Computed values

Within HSE06, SrCaNI (space group P-3m1) is found to have a theoretical VBM–CBM gap of 3.0 eV. KNaMg2As2 (space group P4mm) was studied in PBEsol+D3, where its formation enthalpy equals -0.7 eV/atom. In2AlP3 (space group Cmc21) was studied in PET-OMAD-S (machine-learned potential), where its average lattice thermal conductivity at 300 K equals 24.18 W/m·K and its average κ_L at 300 K (isotopically pure) equals 24.25 W/m·K. PtCu5 (space group P2/m) was studied in PBEsol, where its electronic density of states near the Fermi level (within about 0.4 eV) equals 0.328 states/eV per atom. Within HSEsol, Heusler Rh2CuSn (space group Fm-3m) is found to have an electronic density of states near the Fermi level (within about 0.2 eV) of 0.265 states/eV per atom and an average band velocity magnitude at E_F of 8.139 10⁵ m/s. Within mBEEF, iron monoboride (FeB) (space group Cmcm) (-1.2% biaxial strain in the (001) plane) is found to have a net magnetization of 0.9 Bohr magnetons per atom. Measurements on unstrained FeB (Pnma) find a saturation moment per atom of 0.56 μB (extrapolated to 0 K). Within HSE06, KInS2 (space group R-3m) is found to have a theoretical E_g^dir of 3.157 eV. CaAu2AgZn2 (space group P-3m1) (-3% biaxial strain in the (0001) plane) was studied in PBEsol (remark: without LO-TO splitting), where its highest optical phonon frequency at Γ equals 211 cm-1. Within PET-OMAD-S (machine-learned potential), C15b MgCu4Sn (-1% biaxial strain in the (001) plane) is found to have an E_strain of 1.512 meV per atom and a mean in-plane stress σ_∥ (positive = tensile) of -1.736 GPa. ScAlSn (space group Cmcm) was studied in PET-OMat-S (machine-learned potential), where its Hill shear modulus equals 29.65 GPa, its E_Hill equals 77.70 GPa, its Poisson's ratio (Voigt–Reuss–Hill average) equals 0.310, its speed of sound (longitudinal, polycrystalline) equals 4.685 km s⁻¹, its polycrystalline transverse sound velocity equals 2.458 km s⁻¹ and its elastic Debye temperature θ_D equals 294.3 K. Within PET-OMat-S (machine-learned potential), La2RuAg (space group P2_1/m) is found to have a B_0 of 45 GPa. HfPt5Al (space group P4/mmm) was studied in PBEsol (remark: without LO-TO splitting), where its highest optical phonon frequency at Γ equals 377 cm-1. Within r2SCAN, ordered Mg0.5Hg0.5Se (space group P-4m2) (+2.4% biaxial strain in the (001) plane) is found to have an atomic volume of 28 Å³ per atom. CoPSe (space group P213) was studied in HSEsol, where its atomic volume equals 14 Å³ per atom. Within LDA, SnHfSiGeO7 (space group P1) (-1.2% uniaxial strain along [001]) is found to have a theoretical E_g^dir of 3.031 eV. ordered ZrSi1.75Ge0.25 (space group Cm) was studied in PBEsol, where its B_0 equals 133 GPa.